{"compound": "ScIn3Se6", "space_group": "R3", "method": "HSE06 hybrid DFT", "theoretical lowest direct band-gap energy E_dir [eV]": 1.370}
{"compound": "ordered Cd₀.₇₅Hg₀.₂₅Te", "space_group": "R3m", "system": "+2.25% uniaxial strain along [1-100], other dimensions held", "method": "GGA-PBEsol", "remark": "doubtful: the gap is so narrow that the bands may be crossed or inverted", "theoretical lowest direct band-gap energy E_dir [eV]": 0.043, "lab value": "Cd0.75Hg0.25Te (alloy, F-43m): optical gap = 1.03 eV (film, electrodeposited, annealed at 300 C, optical absorption)"}
{"compound": "RbKAuSb", "space_group": "P2₁/m", "method": "DD-RSH-CAM", "theoretical lowest direct band-gap energy E_dir [eV]": 1.900}
{"compound": "Zn6S3Se2Te", "space_group": "P3m1", "method": "HISS", "theoretical lowest direct band-gap energy E_dir [eV]": 1.662, "hole effective mass (harmonic mean over directions) [mₑ]": 0.327}
{"compound": "Ba2Ag2S2Se", "space_group": "C2/m", "method": "DSH", "theoretical lowest direct band-gap energy E_dir [eV]": 2.556}
{"compound": "LiSnBr3", "space_group": "P21/m", "method": "HSE06 hybrid DFT", "theoretical lowest direct band-gap energy E_dir [eV]": 3.521}
{"compound": "Li₄SrSb₂", "space_group": "R-3m", "method": "HSE06 hybrid DFT", "theoretical lowest direct band-gap energy E_dir [eV]": 2.064}
{"compound": "cubic zinc selenide", "system": "+3% uniaxial strain along [111], other dimensions held", "method": "PBEsol+D3", "theoretical lowest direct band-gap energy E_dir [eV]": 0.907, "lab value": "unstrained ZnSe (zincblende, F-43m): band gap = 2.7 eV (298 K)"}